Compound & System & Functional & Remark & Ionization energy (IE) from the bulk VBM to the higher of the two faces' vacuum levels [eV] & Ionisation energy from the bulk band edge (face with the lower vacuum level) [eV] \\
\hline
substrate-free Hf₀.₅Zr₀.₅O₂ film 8 cation layers thick, cut parallel to the (011) plane of the monoclinic P21/c crystal & alternate-plane Hf/Zr ordering, N-for-O substitution at 1 × (2 for 3) per 38 Å² of each face & r2SCAN+rVV10 & the same calculation in HSE06 missed its lab check; the k-mesh can miss a band edge & 5.35 & 5.31 \\